Calculated properties

1. C2Nb2Ti in C2/c: r²SCAN+rVV10 density 6.69 g/cm^3, formation energy with respect to competing phases 56 meV per atom, E_coh 7.49 eV/atom, density of states at the Fermi level 0.66 per eV per atom
2. AuC2Hf4N in R-3m: r²SCAN density 13.87 g/cm^3, formation energy with respect to competing phases 37 meV per atom, E_coh 7.29 eV/atom, density of states at the Fermi level 0.38 per eV per atom
3. CdSSe4Zn4 in Imm2, substitutional As impurity at the S site: the study of a defect (r²SCAN, against HSE06's band edges, with one trapped carrier's self-interaction removed) defect formation energy for a midgap Fermi level, minimized over the allowed atomic chemical potentials 0.74 eV
4. Cs4Te4Zr in P-1: r²SCAN+rVV10 atomic volume 47.8 Å³/atom
5. CuGaOS in P2_1/c: r²SCAN net magnetization 0.00 μB per atom
6. As3Ca2Ge2P in C2: HSE06 calculated Eg^dir 1.70 eV, calculated electronic band gap Eg with SOC included 1.18 eV, density 3.98 g/cm^3, formation energy with respect to competing phases 108 meV per atom
7. Bi7Ga16PS32 in I4: r²SCANh calculated VBM–CBM gap 3.16 eV
8. ordered In0.25Ga0.75N in Cm: a search for hops corrected in HSE06 (with a learned potential, which alone relaxed some or all structures) HSE06-calculated migration energy Em of Cu_i along the easiest route 0.302 eV